Calculated properties

AlSb(110) clean surface, neutral Si atom on Sb's site, surface supercell of 1.61 nm² by r2SCAN+rVV10 => bond-averaged d(Si–host) for Si in the surface atomic layer 2.43 Å, mean distance from Si in the second atomic layer to its bonded host neighbours 2.45 Å, avg. Si-host bond length (Si in atomic layer 3) 2.46 Å, fourth-layer mean Si–host bond length 2.45 Å, average Si–host bond length for Si in the sixth atomic layer 2.46 Å